First-principles data

Calculations on LaRh₃O₆ [Cmcm] with r2SCAN yield a bulk elastic modulus of 141 GPa.

Calculations on NbZn₂Ga [Cmcm] with r2SCAN yield a bulk elastic modulus of 129 GPa.

With r2SCAN, we obtain for RuNbO5 [P-1] a bulk elastic modulus of 144 GPa.

Calculations on ZrO(SeO₃) [P2₁2₁2₁] with r2SCAN+D4 yield a bulk elastic modulus of 37 GPa.

Calculations on Cr2AlB2 [Cmmm] with PBEsol yield a bulk elastic modulus of 243 GPa.

With r2SCAN+rVV10, we obtain for ordered Mg₀.₇₅Cd₀.₂₅Te [P-4m2] a bulk elastic modulus of 40 GPa.

With r2SCAN, we obtain for AgCu2Sc3S6 [P31m] a bulk elastic modulus of 84 GPa.

With r2SCAN, we obtain for AcCu₂Al₃ [P6/mmm] a bulk elastic modulus of 92 GPa.

Calculations on AlRhO₃ [P6₃/mmc] with r2SCAN yield a bulk elastic modulus of 246 GPa.

Calculations on NdRhSn [P-62m] with r2SCAN yield a bulk elastic modulus of 108 GPa.

With r2SCAN+U, we obtain for K₂Ti₄O₉ [C2/m] a bulk elastic modulus of 110 GPa.

With r2SCAN+U, we obtain for CsTlCu₂O₂ [P-4] a bulk elastic modulus of 17 GPa.

Calculations on LiTi₈C₇O₂ [P-3m1] with r2SCAN yield a bulk elastic modulus of 216 GPa.

Calculations on Hf3Sn5S12 [Pm] with r2SCAN+rVV10 yield a bulk elastic modulus of 32 GPa.

Calculations on TaW₂As₃ [P-6m2] with r2SCAN+rVV10 yield a bulk elastic modulus of 209 GPa.

With r2SCAN, we obtain for MnGa2Sn [P21/c] a bulk elastic modulus of 63 GPa.